TiB2 (space group P6/mmm), interstitial Cl, most stable site, Cl next to 1 B and 3 Ti, Cl taken from HCl with release of H2 | r2SCAN (remark: not checked against measurements) | heat of solution without zero-point correction 13.02 eV | zero-point-corrected energy of solution ΔE_sol 13.06 eV
F at the Σ7 (0001) twist grain boundary in hcp Ru, one solute atom per 1.33 nm² | PBEsol (remark: only its sign in r2SCAN was checked against measurements) | ΔW_sep per solute atom (Rice-Wang), solute at the most stable site of either fracture surface, negative for embrittlement -3.71 eV
Ge(001)–HfO2 interface, O atom (bonded to 3 Hf at 2.06 to 2.19 Å; 3.7 Å from the defect's centre; 1.9 Å into the amorphous HfO2 from the interface) at a Ge dangling bond (backed by three Ge) (charge 0; spin moment 1 μB; 0.4 Å into the Ge from the interface) in a stack | r²SCAN ΔSCF on HSE06 geometries (remark: atoms' shifts narrowly missed their lab check; one small model of the interface; the mean of any spin-split line; includes a wider rearrangement of the stack) | O 1s core-level shift (CLS) referenced to the same atom in the defect-free cell 0.28 eV
gaseous Cu(CH3CH(CH3)O)(dmap), dmap: 1-dimethylamino-2-propoxide | ωB97X-D3(BJ) | total dipole moment 4.98 D
bilayer of GaSe-type Ga2SSe (S-Ga-Ga-Se from the bottom) on H-MoTe2 in AbA BccB stacking, stacking notation starts at the bottom, capitals mark anions, common in-plane lattice imposed on the layers | rev-vdW-DF2 with spin-orbit coupling (remark: not checked against measurements) | valence band maximum at the K point with respect to the top-surface vacuum level -4.857 eV | layer-projected weight of the valence band maximum (VBM) on layer 1 from the bottom 100 % | layer-projected weight of the valence band maximum (VBM) on layer 2 from the bottom 0.00 % | K-valley conduction band edge E_c relative to the vacuum level on the upper side -4.012 eV | layer-projected weight of the conduction band minimum (CBM) on layer 1 from the bottom 100 % | layer-projected weight of the conduction band minimum (CBM) on layer 2 from the bottom 0.00 %
(101) face of α-cristobalite SiO2 carrying 4.9 NH2 per nm², etch step (*O)2Si(OH)2 + H2O(g) → (*O)Si(OH)3 + *OH (H2O breaking the Si-O back bond; once the site has reacted with 1 H2O), simulation cell of 1.63 nm² | r²SCAN+rVV10 (remark: the surface is metastable, as it has a lower form) | ΔE_ZPE, adsorbed reactant to TS -0.06 eV | zero-point correction to the barrier measured from the separated reactants 0.05 eV | zero-point contribution to the adsorption energy of the reactant 0.11 eV | ΔZPE of reaction, from isolated reactants to product 0.10 eV
the reaction SiH3N(CH3)2* → SiH2N(CH3)2* + H* on Si-terminated C54-TiSi2(111) precovered with 3.9 (Cp) per nm², 1.82 nm² cell | harmonic transition-state theory on optB88-vdW//rev-vdW-DF2 (remark: the same calculation in rev-vdW-DF2 missed its lab check on clean surfaces' barriers; the layer has a lower arrangement that the search missed; getting through the layer probably has a higher barrier; may be too fast, as any rise to the separated fragments isn't counted) | log10 of the reactive sticking coefficient at 300 °C, neglecting site blocking by the layer -8.3
gas-phase dissociation RuH(iPr-amd)(CO)2⁺ → Ru(iPr-amd)(CO)2⁺ + H, iPr-amd: N,N'-diisopropylacetamidinato | ωB97M-V//ωB97X-D3(BJ) (remark: not checked against measurements; a ground state's spin is unsure) | ΔE of dissociation at 0 K 2.69 eV
aqueous cleavage of the Si-Si bond of Si(OH)F-Si on an edge of a ten-atom cage cut from silicon and capped with H, as on a (100) face (a cluster model of silicon) by acid hydrolysis with H3O⁺, 3 further explicit waters, etchant at 1 mol/L, a second alternative to the lowest path found, direct path with no adduct | r²SCAN-D4/SMD//B3LYP-D4 (remark: this method missed its lab check; probably too high, as the hydronium must stay beside the bond) | overall free-energy barrier ΔG‡ (25 °C, largest climb from the reactants or any earlier minimum) 124.7 kJ mol⁻¹
amorphous In-Ga-Zn oxide (In:Ga:Zn = 5:1:3), O atom (bonded to 3 In and 1 Zn; 3.37 Å from the defect) at an O vacancy holding one H (charge -1; as H on metal; the missing O was bonded to 3 In and 1 Zn; nearest metals In at 1.6 Å, In at 2.0 Å, Zn at 2.1 Å, In at 2.7 Å and In at 3.4 Å) | HSE06 on r²SCAN geometries (remark: such values missed their lab check; a learned potential made the glass; it may ionize in a larger cell; metals trap two of the electrons, and in HSE06 such forms are almost never as stable as charge +1) | oxygen-17 quadrupolar coupling C_Q -1.99 MHz
Si3Ge in the P-4m2 structure with 1.04% substitution of Si by B (3.8×10²⁰ cm⁻³), ordered-alloy host, neutral dopant superlattice, 4 Si nearest neighbors, lattice fixed at the undoped r2SCAN value, -42m site, without SOC | LAK on r²SCAN geometries (remark: not checked against measurements; another form is close in energy, and other methods may prefer it) | doping-induced valence band edge shift (aligned at the host cores) 0.047 eV | remaining spectral weight at the top of the valence band 99 % | B contribution to the valence band maximum 1.1 % | CBM energy of the doped crystal relative to the pristine CBM, after alignment at the host cores 0.018 eV | unfolded spectral weight of the conduction band minimum 100 % | B character of the CBM 0.0 %
monoclinic ZrO2, F(O)-Ti(Zr), charge -1, spin 1, on the O site with 3 Zr at a mean 2.09 Å, about C1 symmetry, nucleus: O with 3 Zr at 2.12 to 2.18 Å and 1 Ti at 2.27 Å, 2.27 Å from the atom with the most spin | PBEsol on HSE06 geometries (remark: the sign means little, as η is near 1) | e²qQ/h for ¹⁷O -0.04 MHz
diffusion of Cl on interstitial sites along the (11-22) twin boundary in TaN of WC type | RPBE (remark: not checked against measurements) | activation energy for migration along [1-100] 2.68 eV | activation energy for migration along [11-2-3] 0.41 eV
ZrHfO4 (space group Pc), N(O)-W(Hf), polar orthorhombic phase, Hf and Zr in alternate (001) planes, charge -1, spin 1, on the O site with 2 Hf and 2 Zr at a mean 2.19 Å, about C1 symmetry, nucleus: Zr with 6 O at 2.07 to 2.27 Å and 1 N at 2.09 Å, 3.4 Å from the atom with the most spin | HSE06 (remark: hardly checked against measurements for such a metal; the isotropic part is numerically unsure by about 3 MHz; the isotropic part lacks core polarization) | A(⁹¹Zr) principal value (smallest in magnitude) -3.56 MHz | ⁹¹Zr hyperfine interaction tensor eigenvalue of second-largest magnitude -4.55 MHz | largest-magnitude principal value of the ⁹¹Zr hyperfine tensor -5.15 MHz
uncovered Al(111) surface, reaction NH3 → NH2* + H* (dissociative adsorption), A = 1.10 nm² per surface cell | r²SCAN+rVV10 | change in activation energy on including ZPE, with the adsorbed state as the initial state -0.26 eV | difference in zero-point energy between the transition state and the separated reactants -0.16 eV | ZPE contribution to the adsorption energy of the precursor state before reaction 0.10 eV | ΔZPE of reaction (separated reactants → product) -0.13 eV
amorphous ternary oxide containing gallium and zinc in a mole ratio of 5 to 1, O atom (neighbours Ga at 1.91 Å (which has 5 O), Zn at 1.92 Å (5 O), Ga at 2.07 Å (5 O), Zn at 2.13 Å (5 O); 3.68 Å from the defect) at an O vacancy (charge 0; the missing O was bonded to 3 Ga; nearest metals Ga at 1.6 Å, Ga at 1.7 Å, Ga at 2.1 Å, Zn at 2.8 Å and Ga at 3.0 Å), 1 eV broadening applied, energy calibrant: measured ZnO peak | r²SCAN with half a core hole (remark: not checked against measurements; a learned potential made the glass) | absolute height of the 1st of 2 peaks in the oxygen K-edge absorption spectrum 0.69 Mb | σ_peak (O K-edge, 2nd of 2 peaks) 1.30 Mb
TiN (space group Fm-3m), ordered alloy formed by replacing 1 out of every 8 Ti atoms with Ir, neutral Ti7IrN8 cell of symmetry Fm-3m, in tension along [100], other stresses relaxed | RPBE (remark: not checked against measurements; earlier instabilities weren't tested; the pure host has one before its peak) | ideal tensile strength σ_ideal at the first Cauchy stress maximum 19.8 GPa | critical engineering strain ε_c at peak tensile stress 22.5 % | solute-induced relative change in the host's ideal strength in tension -30.1 %
Hf(NMe2)4 adsorbed on AlN(10-10), with one F on each top Al and one H on each top N, intact molecule, surface coverage 1.08 nm^-2 | RPBE-D3//r²SCAN+rVV10 (remark: not checked against measurements) | binding energy to the surface (negative if bound) -0.59 eV
MoCl4* + SiH3* → MoCl3* + SiH3Cl* step on the (110) surface of Mo5Si3 with Si termination | RPBE//rev-vdW-DF2 (remark: this method puts whole depositions too far uphill; a bond is so stretched that an adsorbate may be little more than its pieces) | reaction energy relative to isolated adsorbed species, without coadsorbate interactions -0.62 eV
beryllium-doped 4H-SiC (P6_3mc) containing 1.3×10²¹ cm⁻³ of substitutional Be_Si (2.78% of that sublattice), dopants: neutral and periodic, site: hexagonal, neighbors: 4 C, lattice: undoped r2SCAN, site symmetry: 3m, SOC: off | TASK on r²SCAN geometries (remark: not checked against measurements; another form is close in energy, and other methods may prefer it) | Be character of the CBM 0.2 % | CBM spin splitting (minority − majority) 0.004 eV
amorphous Ga-Zn oxide (Ga:Zn = 1:1), Ga atom (bonded to 4 O; 2.86 Å from the defect) at an O vacancy with one H 2.5 Å away (charge -1; as H on metal; the missing O was bonded to 1 Ga and 2 Zn; the metals nearest to the vacant site are Ga at 1.6 Å, Zn at 1.7 Å, Zn at 2.2 Å, Ga at 2.9 Å and Ga at 3.3 Å) | LAK on r²SCAN geometries (remark: such values missed their lab check; a learned potential made the glass; metals trap two of the electrons; the sign means little, as η is near 1) | C_Q(⁷¹Ga) 22.2 MHz
additional ruthenium atom in the amorphous TiSi2O6 matrix, E_F = (E_VBM + E_CBM)/2 | PBEsol on r²SCAN geometries (remark: not checked against measurements; a learned potential made the glass; a higher charge may be more stable) | most stable charge state 2 e
decomposition of surface-bound NH3 to surface-bound NH2 and H on Ir(211) with 14.6 coadsorbed F atoms per nm², in-plane cell area 1.09 nm² | optB88-vdW//rev-vdW-DF2 (remark: not checked against measurements; the layer rearranges into a lower form than its reference; the layer rearranges into a higher form than its reference, and a lower one may exist; the layer has a lower arrangement that the search missed) | reaction energy relative to isolated adsorbed species, without coadsorbate interactions 1.88 eV
polar orthorhombic (Pca21) ZrO2 with Ca on 6.25% of the cation sites and W on 6.25% of the cation sites, stress-free, one quasi-random Zr28Ca2W2O64 cell, lowest unconstrained path found for polarization reversal in 32 formula units | r²SCAN+rVV10 (remark: not checked against measurements) | ferroelectric switching energy barrier 14.0 meV per formula unit
pristine Mo(110) slab, band of the C-H stretch of CH bonded to two C and Mo (the lower in wavenumber of 2 such; one mode per cell) at the reacting site after the step aniline → NHPh* + H* (aniline dissociates at a bond to H), in-plane cell area of 1.1 nm² | rev-vdW-DF2 (remark: the product may have lower forms) | average length of the stretching bonds 1.104 Å
ZnMgSe2 (space group P-4m2), Ni(i) defect, ordered phase of the alloy | DD-RSH-CAM | nearest-neighbor Ni-Se distance (charge state +2) 2.43 Å | nearest-neighbor Ni-Se distance (charge state +1) 2.47 Å
(0001) surface of α-Al2O3, hydroxylated with 15.3 bridging OH per nm², reaction O-H* + Sn(iPr)(NMe2)3 → O-Sn(iPr)(NMe2)2* + HNMe2 (first ligand exchange), in-plane supercell area of 1.37 nm² | r²SCAN+rVV10 | zero-point vibrational energy (ZPVE) correction to the adsorption energy prior to reaction 0.00 eV | ZPE(separated products) − ZPE(separated reactants) 0.02 eV
NbN (space group P-6m2), tin diffusion by exchange with a vacancy, N-substitutional, in a pair with V_N, rich limits at Δμ_i = 0 or zero vacancy formation energy, whichever is reached first, without other compounds | PBEsol on r²SCAN geometries (remark: the same calculation in r2SCAN missed its lab check; an upper bound; diffusion in real samples may be far faster) | E_a for diffusion, equilibrium c_v, Nb-rich 5.13 eV | E_a for diffusion, equilibrium c_v, N-rich 7.79 eV
InN(11-20) clean surface, reaction InCH3(g) → InCH3* (adsorption of a growth species), A = 1.40 nm² per surface cell | HSE06-D3(BJ)//r²SCAN+rVV10 (remark: not checked against measurements) | ΔE_ads (negative when energetically favorable) -2.48 eV
silver interfacial diffusion at the coincidence-lattice interface of Cu(111) against Si3N4(0001) in its β phase, 9:1 lattice match, 0° rotation, strains of -0.3% and -0.3% in Si3N4 | r2SCAN (remark: this method missed its lab check; an idealized interface) | energy barrier for migration along [-101] of the pair formed by Ag on a Cu site and a Cu vacancy 1.18 eV | energy barrier for migration along [1-21] of the pair formed by Ag on a Cu site and a Cu vacancy 1.18 eV
Ti5Si3 (space group P63/mcm), Bi on Ti's site, the lowest of the inequivalent sites | r2SCAN | atomic magnetic moment of bismuth 0 μ_B | relaxation volume ΔV_rel 9.7 Å^3 | closest Bi-Si contact 2.74 Å | closest Bi-Ti contact 3.06 Å
SiH3Cl/PtSi(011) (b < a < c setting, Si-terminated) with 6.3 Cl/nm² preadsorbed, in-plane cell area 1.58 nm² | rev-vdW-DF2 | net atoms-in-molecules (AIM) charge of the adsorbate -0.01 e | change in surface work function after adsorption 0.12 eV | highest harmonic wavenumber of the adsorbate 2196 cm-1